Simulation summary

CdAlSbS (R3m, rhombohedral) by r2SCAN meta-GGA → average volume per atom 27.3 A^3/atom
Hf4TaSe10 (hafnium tantalum selenide) (P-3m1, trigonal), F_i×, simulation box of 45 atoms by r2SCAN+D3(BJ)-ATM → density of states N(E) averaged over approximately EF ± 0.4 eV 0.218 states/eV per atom
SnGe2SiTe2S6 (P1, triclinic) by r2SCAN meta-GGA → ΔHf -0.38 eV/atom
rocksalt KH, Na_K, 1 out of 16 by DFT (PBEsol) → substitution energy 0.24 eV